formula & symmetry & system & method & remark & result \\
\hline
K2AgAuZrTe4 & C222 & - & HSE06 hybrid DFT & - & Debye temperature (elastic) 110.0 K \\
V2Mo2C3 & C2/m, No. 12 & (001) face, film thickness 5.1 Å & r2SCAN meta-GGA & - & mean density of states in a window of roughly ±0.2 eV centred on E_F 0.539 states/eV per atom \\
SnHfSe3 & P-1, No. 2 & substitutional Ta on the Hf site, site fraction 1/6 & PET-OMat-S (machine-learned potential) & doubtful: it includes the strain energy of another functional's geometry & energy of substitution 2.2 eV \\
Ti2Pt3Zn2 & R-3m, No. 166 & (0001) face, film thickness 19.9 Å & optPBE-vdW & - & surface formation energy 0.9 J/m^2 \\
Ir4Rh4Zn4AlIn3 & P-43m, No. 215 & - & r2SCAN meta-GGA & - & mean atomic volume 15 Å³ per atom \\
ScNbPt2Sn2 & Pmn21 & - & r2SCAN meta-GGA & - & hole effective mass m_h* harmonically averaged over directions 0.817 mₑ; Hill shear modulus 66.11 GPa; polycrystalline Young's modulus (Hill) 171.9 GPa; VRH Poisson's ratio 0.300; longitudinal acoustic velocity (polycrystalline average) 4.773 km s⁻¹ \\
Na6MgSn2 & C2/m, No. 12 & (001) face, film thickness 9.2 Å & DFT (PBEsol) & - & mean density of states in a window of roughly ±0.2 eV centred on E_F 0.136 states/eV per atom \\
MgBe2P2 & P-3m1, No. 164 & (11-20) face, film thickness 5.4 Å & HSEsol & doubtful: it includes the strain energy of another functional's geometry & surface formation energy 1.1 J/m^2 \\
SrCaAl2O5 & Cm & - & DFT (PBEsol) & doubtful & hole effective mass m_h* harmonically averaged over directions 1.349 mₑ \\
HfSi3Ge3C7 & Cm & - & r2SCAN meta-GGA & - & ΔE_f 0.0 eV atom⁻¹ \\
Ru6Pt & R-3m, No. 166 & - & optB88-vdW & - & mean density of states in a window of roughly ±0.2 eV centred on E_F 1.121 states/eV per atom \\
In3GaAs4 & P-4m2 & neutral In-on-Ga antisite, 32-atom cell, from the pure elements & PET-OMat-S (machine-learned potential) & - & formation energy 0.1 eV \\
Sc2Ir2O7 & Fd-3m, No. 227 & neutral O vacancy (next to 4 Sc), simulation box of 44 atoms & r²SCAN+D3(BJ)-ATM & - & mean density of states in a window of roughly ±0.4 eV centred on E_F 0.538 states/eV per atom \\
Ti4NiAl7 & Immm & (001) surface, 18.0 Å film & MACE-MPA-0 (machine-learned potential) & - & surface formation energy 1.8 J/m^2 \\
Ag2CrGaF8 & Cmmm, No. 65 & (010) face, film thickness 11.4 Å & r2SCAN meta-GGA & - & ionization potential 6.8 eV \\
Ta4Ru3Al & P4/mmm, No. 123 & (110) face, film thickness 6.3 Å & HSE06 hybrid DFT & - & calculated band-gap energy 0.0 eV \\
V4Co5Pd & Cm & - & DFT (PBEsol) & - & calculated band-gap energy 0.0 eV \\
Pt3Zn2 & R-3m, No. 166 & (0001) face, film thickness 10.6 Å & DFT (PBEsol) & - & mean density of states in a window of roughly ±0.2 eV centred on E_F 0.500 states/eV per atom \\
Mo4Ni3 & P6/mmm, No. 191 & - & EAM (force field) & - & bulk modulus B 168 GPa \\
Pt8Al & I4/mmm, No. 139 & (100) face, film thickness 8.3 Å & DFT-LDA & - & calculated band-gap energy 0.0 eV \\
MgAg2GeO4 & I-4, No. 82 & (100) face, film thickness 7.5 Å & HSE12s & - & calculated minimum vertical band gap 2.303 eV \\
TiTa6W & Pm-3, No. 200 & substitutional Hf on the Ti site, site fraction 1/4 & r2SCAN meta-GGA & - & mean density of states in a window of roughly ±0.4 eV centred on E_F 0.903 states/eV per atom \\
Ta4NiP & P4/mcc, No. 124 & - & DFT (PBEsol) & - & mean atomic volume 15 Å³ per atom \\
CoCu5Al & I4mm, No. 107 & (100) face, film thickness 6.5 Å & r2SCAN meta-GGA & - & average distance from each atom to its closest neighbor 2.437 Å; separation of the film's two opposite outermost atomic planes 6.041 Å; shortest nearest-neighbor distance 2.241 Å \\